Simulation summary

| compound | space group | theory | static relative permittivity |
|---|---|---|---|
| La₆UO₁₂ | R3̄ | PBEsol | 18 |